PtHfS₂Te₂, sheet; PBE (remark: doubtful); valence band maximum below the vacuum level 4.52 eV
HfZrO4 (space group P21/m); PBE; lattice parameter a 5.261 Å; lattice parameter b 3.613 Å; c 7.222 Å; crystallographic density D_x 8.074 g/cc; mean distance to the closest neighbouring atom 2.075 Å; ∠(a, c) of the conventional cell 90.02 degrees